bare (111)-oriented copper surface, ordered monolayer of the sulfonic acid C12H26O3S (R-SO3H → RSO3* + ½ H2, R = dodecyl), molecular coverage 5.21 nm⁻², 2 per periodic cell by rev-vdW-DF2 => tail gauche bond count 0 per cell, mean number of surface anchoring bonds 2.5 per molecule, average O–Cu bond length (molecule–surface) 2.09 angstrom
bare (110)-oriented molybdenum surface, ordered monolayer of the sulfonic acid C4H10O3S (R-SO3H → RSO3* + ½ H2, R = butyl), molecular coverage 4.09 nm⁻², 2 per periodic cell by rev-vdW-DF2 => tail gauche bond count 0 per cell, mean number of surface anchoring bonds 3 per molecule, average O–Mo bond length (molecule–surface) 2.26 angstrom
α-Al2O3 (surface orientation (0001), no adsorbates), ordered monolayer of the phosphonic acid C6H6F9O3P (R-PO(OH)2 → RPO3H* + H*, R = 1H,1H,2H,2H-perfluorohexyl, H* on a surface anion), molecular coverage 3.41 nm⁻², 2 per periodic cell by rev-vdW-DF2 (remark: protons moved, so the layer isn't quite the equation's product; includes a rearrangement of the surface) => tail gauche bond count 0 per cell, mean number of surface anchoring bonds 2 per molecule, average O–Al bond length (molecule–surface) 1.79 angstrom
bare (0001)-oriented ruthenium surface, ordered monolayer of the thiol C11H24S (R-SH → RS* + ½ H2, R = undecyl), molecular coverage 4.54 nm⁻², 2 per periodic cell by rev-vdW-DF2 => tail gauche bond count 0 per cell, mean number of surface anchoring bonds 3 per molecule, average S–Ru bond length (molecule–surface) 2.34 angstrom
clean (001) surface of monoclinic WO3, ordered monolayer of the carboxylic acid C12H24O2 (R-COOH → RCOO* + H*, R = undecyl, H* on a surface anion), molecular coverage 1.84 nm⁻², 1 per periodic cell by rev-vdW-DF2 (remark: protons moved, so the layer isn't quite the equation's product) => tail gauche bond count 0 per cell, mean number of surface anchoring bonds 1 per molecule, d(O_mol–W_surf) 2.17 angstrom
unmodified AlN (10-10) surface, ordered monolayer of the thiol C18H38S (R-SH → RS* + H*, R = octadecyl, H* on a surface anion), molecular coverage 3.24 nm⁻², 1 per periodic cell by rev-vdW-DF2 => tail gauche bond count 0 per cell, mean number of surface anchoring bonds 2 per molecule, average S–Al bond length (molecule–surface) 2.46 angstrom
bare (110)-oriented tungsten surface, ordered monolayer of the thiol C11H22S (R-SH → RS* + ½ H2, R = undec-10-enyl), molecular coverage 4.72 nm⁻², 1 per periodic cell by rev-vdW-DF2 => tail gauche bond count 0 per cell, mean number of surface anchoring bonds 4 per molecule, average S–W bond length (molecule–surface) 2.67 angstrom
bare Co(0001), ordered monolayer of the phosphonic acid C12H27O3P (R-PO(OH)2 → RPO3* + H2, R = dodecyl), 3.81 molecules per nm², 1 per cell by rev-vdW-DF2 => tail gauche bond count 0 per cell, mean number of surface anchoring bonds 3 per molecule, average O–Co bond length (molecule–surface) 1.91 angstrom